First-principles data

Au_Si-Bi_Si in diamond cubic silicon (Fd-3m, #227) (overall spin moment 0 μB when the defect charge is 0, 1 μB when it is -1) was studied in HISS (remark: the spin is unsure; such values missed their lab check), where its reorganisation energy λ for q = 0, starting at the q = -1 equilibrium geometry equals 0.13 eV, its Huang–Rhys factor for lattice relaxation after the charge-state change -1 → 0, evaluated in charge state 0 equals 9.0, its effective phonon frequency ħΩ for charge state 0 in the 0/-1 configuration coordinate diagram equals 15 meV, its reorganisation energy λ for q = -1, starting at the q = 0 equilibrium geometry equals 0.13 eV, its Huang–Rhys factor for lattice relaxation after the charge-state change 0 → -1, evaluated in charge state -1 equals 9.2 and its effective phonon frequency ħΩ for charge state -1 in the 0/-1 configuration coordinate diagram equals 14 meV.
Within DD-r2SCAN, a Bi dopant on an Al site in α-alumina (μ_tot(q = 0) = 0 μB, μ_tot(q = -1) = 1 μB) (remark: such values missed their lab check) is found to have a reorganisation energy λ for q = 0, starting at the q = -1 equilibrium geometry of 1.64 eV, a Huang–Rhys factor for lattice relaxation after the charge-state change -1 → 0, evaluated in charge state 0 of 47, an effective phonon frequency ħΩ for charge state 0 in the 0/-1 configuration coordinate diagram of 29 meV, a reorganisation energy λ for q = -1, starting at the q = 0 equilibrium geometry of 1.73 eV, a Huang–Rhys factor for lattice relaxation after the charge-state change 0 → -1, evaluated in charge state -1 of 56 and an effective phonon frequency ħΩ for charge state -1 in the 0/-1 configuration coordinate diagram of 26 meV.
Within r2SCAN, Si on Ga's site next to a vacancy of Ga in wurtzite GaN (P63mc) (net spin 1 μB at charge -1 and 0 μB at charge -2) (remark: such values missed their lab check) is found to have a reorganisation energy λ for q = -1, starting at the q = -2 equilibrium geometry of 0.35 eV, a Huang–Rhys factor for lattice relaxation after the charge-state change -2 → -1, evaluated in charge state -1 of 7.9, an effective phonon frequency ħΩ for charge state -1 in the -1/-2 configuration coordinate diagram of 33 meV, a reorganisation energy λ for q = -2, starting at the q = -1 equilibrium geometry of 0.51 eV, a Huang–Rhys factor for lattice relaxation after the charge-state change -1 → -2, evaluated in charge state -2 of 11 and an effective phonon frequency ħΩ for charge state -2 in the -1/-2 configuration coordinate diagram of 40 meV.